Computed values

r2SCAN meta-GGA gives AmIrIn in P-62m a per-atom electron population of the occupied In(5s) states of 1.0, a barycentre of the filled part of the In 5s band referenced to the Fermi energy of -5.98 eV, a per-atom electron population of the occupied In(5p) states of 1.8 and a barycentre of the filled part of the In 5p band referenced to the Fermi energy of -3.02 eV.

r2SCAN meta-GGA predicts that Na3Ce2SmS6 in C2/m has a hole mass along the a-axis of 32 m_e and an effective mass of holes in the b direction of 32 m_e.